WC predicts that Hg2PbSiAs4 [I-42m, tetragonal] (remark: doubtful: it includes the strain energy of another functional's geometry) has an enthalpy of formation of 0.06 eV/atom.
DFT-r2SCAN gives HfNbO4 [Pc, monoclinic] an enthalpy of formation of -3.21 eV/atom.
DFT-r2SCAN predicts that Ni9GaGe2 [I4/mmm] (I4/mmm order with 56% unlike pairs) has an enthalpy of formation of -0.27 eV/atom.
vdW-DF-cx predicts that Ga4Al3Sb2As5 [R3m, rhombohedral] (remark: doubtful: it includes the strain energy of another functional's geometry) has an enthalpy of formation of -0.28 eV/atom.
MACE-MPA-0 (machine-learned potential) predicts that ScNbMnFe [P-43m, cubic] has an enthalpy of formation of -0.09 eV/atom.
rev-vdW-DF2 predicts that ordered CdSe0.5Te0.5 [Pmmn, orthorhombic] has an enthalpy of formation of -0.36 eV/atom.
PET-OMat-S (machine-learned potential) predicts that Ta3VIr2 [Fmm2] has an enthalpy of formation of -0.33 eV/atom.
SevenNet-0 (machine-learned potential) gives KScSe2 [P4/mbm] an enthalpy of formation of -1.36 eV/atom.
BEEF-vdW predicts that Au2Ag6As [Immm] has an enthalpy of formation of 0.01 eV/atom.
DFT-r2SCAN predicts that ordered Mg0.5Cd0.5Te0.5Se0.5 [P4/mmm, tetragonal] has an enthalpy of formation of -0.81 eV/atom.
DFT-r2SCAN gives ordered Ge0.25Si0.75 [Pmmn, orthorhombic] an enthalpy of formation of 0.01 eV/atom.
DFT-r2SCAN predicts that Sc3Sn [Pm-3m] has an enthalpy of formation of -0.45 eV/atom.
DFT-HSE06 gives KBaP [F-43m, cubic] an enthalpy of formation of -0.78 eV/atom.
vdW-DF-cx gives SrAg2BiF8 [P-1, triclinic] (remark: doubtful: it includes the strain energy of another functional's geometry) an enthalpy of formation of -2.46 eV/atom.
DFT-r2SCAN predicts that Ru6CoCu [Pm-3, cubic] has an enthalpy of formation of 0.42 eV/atom.
TM gives YSi3 [I4/mmm, tetragonal] (remark: doubtful: it includes the strain energy of another functional's geometry) an enthalpy of formation of -0.52 eV/atom.
RPA@r2SCAN predicts that AgGaSe2 [P-4m2, tetragonal] has an enthalpy of formation of -0.51 eV/atom. In experiments on AgGaSe2 (I-42d), the formation enthalpy is -239.4 kJ/mol (298 K, EMF).
DFT-PBEsol gives RbCdCO3H [P-6m2, hexagonal] an enthalpy of formation of -1.20 eV/atom.
DFT-PBEsol gives TiGeSi2O8 [P3, trigonal] an enthalpy of formation of -2.60 eV/atom.
MACE-MPA-0 (machine-learned potential) gives Mn5Co3PtNi [P4mm] an enthalpy of formation of -0.12 eV/atom.
DFT-r2SCAN predicts that ordered MnCoPdGa0.5Al0.5 [P-4m2, tetragonal] has an enthalpy of formation of -0.49 eV/atom.
DFT (LDA) gives Pt2Ag3 [I4/mmm, tetragonal] an enthalpy of formation of 0.04 eV/atom.
LAK gives Sr2GeO4 [I4/mmm, tetragonal] (remark: doubtful: it includes the strain energy of another functional's geometry) an enthalpy of formation of -2.70 eV/atom.
DFT-PBEsol gives Ti5WCu4 [P4/mmm, tetragonal] an enthalpy of formation of -0.05 eV/atom.
DFT-r2SCAN predicts that CdHg4Se3Te2 [Cm] has an enthalpy of formation of -0.30 eV/atom.
vdW-DF3-opt1 predicts that ScRh4In3 [R-3m, rhombohedral] has an enthalpy of formation of -0.65 eV/atom.
SevenNet-l3i5 (machine-learned potential) predicts that Na2AlBSe4 [I-4] has an enthalpy of formation of -0.78 eV/atom.
DFT-r2SCAN gives ZnPb4SSe4 [I4/m, tetragonal] an enthalpy of formation of -0.62 eV/atom.
MACE-MPA-0 (machine-learned potential) gives V12Cu3Ni [I4/mmm] an enthalpy of formation of 0.04 eV/atom.
DFT-PBEsol predicts that V2CuGe [Ama2] has an enthalpy of formation of -0.07 eV/atom.
SG4 gives Li3AuS2 [R32, rhombohedral] an enthalpy of formation of -0.74 eV/atom.
PET-OMAD-S (machine-learned potential) gives PbZn4S2Te3 [Cm, monoclinic] an enthalpy of formation of -0.44 eV/atom.